With HSEsol, we obtain for the (10-10) surface of ZrRhAs (P-62m) (11.5 Å film) (remark: doubtful: the cell's symmetry or starting geometry may have kept it from a lower structure) a mean density of states in a window of roughly ±0.2 eV centred on E$_{F}$ of 0.428 states/eV per atom.